Computed values

compound & space group & method & remark & top zone-centre optical mode [cm-1] \\
\hline
AsNa$_2$PSi & Ima2 & PET-OMAD-S (machine-learned potential) & without LO-TO splitting & 474 \\